Simulation summary

Compound	Case	Functional	Remark	Result
amorphous oxide with a metal composition of In:Ga:Zn = 4:2:3	In atom (neighbours O at 2.08, 2.18, 2.27, 2.30, 2.50 and 2.60 Å; H at 1.84 Å; nearest metal Ga at 3.06 Å; 1.84 Å from the defect) at an O vacancy holding one H (charge -1; as H on metal; the missing O was bonded to 2 In and 1 Ga; nearest metals In at 1.9 Å, In at 2.1 Å, Ga at 2.9 Å, In at 3.1 Å and Ga at 3.2 Å)	r2SCAN	such values missed their lab check, which had only other elements; a learned potential made the glass; it may ionize in a larger cell; metals trap two of the electrons, and in HSE06 such forms are almost never as stable as charge +1; includes a lasting rearrangement of the glass	C_Q (e²qQ/h) of ¹¹⁵In -224 MHz; electric-field-gradient (EFG) asymmetry η 0.55
amorphous oxide with a metal composition of In:Ga:Zn = 2:1:1	In atom (bonded to 6 O at 2.09 to 2.53 Å), undefected host, quenched structure no. 6	r2SCAN with semicore states	such values missed their lab check, which had only other elements; a learned potential made the glass; the sign means little, as η is near 1	C_Q (e²qQ/h) of ¹¹⁵In -229 MHz
a-InGaZnO₄ model prepared by cooling at 3 K/ps	In atom (bonded to 5 O; to 6 O without the defect; 2.70 Å from the defect) at an O vacancy (charge +2; the missing O was bonded to 3 In; nearest metals In at 2.3 Å, In at 2.6 Å, In at 2.7 Å, Ga at 2.8 Å and Ga at 3.1 Å)	LAK on r2SCAN geometries	such values missed their lab check, which had only other elements; a learned potential made the glass	C_Q (e²qQ/h) of ¹¹⁵In -166 MHz
In₂O₃ in the amorphous state	In atom (bonded to 6 O; 3.69 Å from the defect) at interstitial H (charge -1; as H on metal; nearest metals In at 1.8 Å, In at 1.9 Å, In at 3.2 Å, In at 3.3 Å and In at 3.4 Å)	LAK on r2SCAN geometries	such values missed their lab check, which had only other elements; a learned potential made the glass; usually not the lowest form at this charge; includes a lasting rearrangement of the glass; the sign means little, as η is near 1	C_Q (e²qQ/h) of ¹¹⁵In -214 MHz
amorphous oxide with a metal composition of In:Ga:Zn = 4:1:1	In atom (bonded to 6 O; 2.73 Å from the defect) at interstitial H (charge -1; as a hydroxyl; nearest metals Ga at 2.5 Å, Zn at 2.7 Å, In at 2.7 Å, Zn at 3.1 Å and In at 3.2 Å)	HSE06 on r2SCAN geometries	such values missed their lab check, which had only other elements; a learned potential made the glass; it may ionize in a larger cell; metals trap two of the electrons, and in HSE06 such forms are almost never as stable as charge +1	C_Q (e²qQ/h) of ¹¹⁵In -282 MHz
amorphous In-Ga oxide (In:Ga = 1:1)	In atom (bonded to 6 O at 2.09 to 2.39 Å), defect-free, quenched sample 3	r2SCAN with semicore states	such values missed their lab check, which had only other elements; a learned potential made the glass	C_Q (e²qQ/h) of ¹¹⁵In -162 MHz